Calculated properties

DFT-r2SCAN run on Rb3CuTiO4 [C2/m] finished: crystal density = 3.45 g/cc, E_compound − E_competing phases = 42 meV per atom, cohesive energy (E_coh) = 4.52 eV/atom
DFT-r2SCAN run on parkerite-type Rh3Bi2Se2 finished: crystal density = 9.89 g/cc, E_compound − E_competing phases = 41 meV per atom, cohesive energy (E_coh) = 4.07 eV/atom, DOS at the Fermi level = 0.41 per eV per atom
r2SCAN+rVV10 run on KNbB2O6 [Cm] finished: crystal density = 3.04 g/cc, E_compound − E_competing phases = 39 meV per atom, cohesive energy (E_coh) = 6.45 eV/atom
DFT-r2SCAN run on In3O3(BO3) [P63/m] finished: crystal density = 5.84 g/cc, cohesive energy (E_coh) = 5.01 eV/atom
r2SCAN+U run on La2CoFeO6 [C2/m] finished: crystal density = 6.82 g/cc
r2SCAN+rVV10 run on Ca2Pd8B2H [Cmmm] finished: crystal density = 8.19 g/cc, E_compound − E_competing phases = 48 meV per atom, cohesive energy (E_coh) = 4.74 eV/atom, DOS at the Fermi level = 0.25 per eV per atom
DFT-PBEsol run on ZrTc2Zn [Fm-3m] finished: crystal density = 9.54 g/cc, DOS at the Fermi level = 0.91 per eV per atom
DFT-r2SCAN run on Sc3HgO [Pm-3m] finished: crystal density = 6.87 g/cc, E_compound − E_competing phases = -81 meV per atom, cohesive energy (E_coh) = 4.71 eV/atom, DOS at the Fermi level = 0.44 per eV per atom